{"compound": "tetragonal KTlBr2", "space_group": "P4/mmm, #123", "method": "r2SCAN", "Voigt–Reuss–Hill shear modulus [GPa]": 7.52, "polycrystalline Young's modulus (Hill) [GPa]": 19.80, "Γ-point frequency of the computational cell's topmost phonon branch [cm⁻¹]": 116.9, "ΔE_mix vs. Fm-3m KBr and Fm-3m TlBr [meV per atom]": -3.079, "Poisson's ratio from the Hill-averaged bulk and shear moduli": 0.316, "aggregate compressional wave velocity VP [km s⁻¹]": 2.476}